r2SCAN+rVV10 predicts that Mn2PoTe [P-6m2, No. 187] has a volume of 25.2 Å³/atom.
r2SCAN+rVV10 gives RbMn3CrO8 [Cm] a shear modulus of 65 GPa and a Young's modulus of 172 GPa.
DFT (r2SCAN) predicts that Ca2NH [Fd-3m] has a density of 2.48 g/cm³, an energy above competing phases of -44 meV/atom and a cohesive energy of 3.77 eV/atom.
DFT (r2SCAN) gives lithium metasilicate (Li2SiO3) [Cmc21, No. 36] an electronic permittivity by r2SCAN of 2.55.
DFT (r2SCAN) predicts that MgMn6Sn4As2 [P6/mmm, No. 191] has an energy of formation of -0.13 eV/atom.
DFT-PBE gives Pd9Se [Cmmm, No. 65] a density of 10.76 g/cm³, an energy above competing phases of 15 meV/atom, a cohesive energy of 3.67 eV/atom and a states at Fermi level of 1.30 per eV per atom.
r2SCAN+rVV10 gives sodium tetrachloroferrate (NaFeCl4) [Cmcm, No. 63] a density of 2.34 g/cm³, an energy above competing phases of 5 meV/atom and a cohesive energy of 3.37 eV/atom.
r2SCAN+U gives Ca4NiO5 [C2/m, No. 12] an energy of formation of -2.82 eV/atom.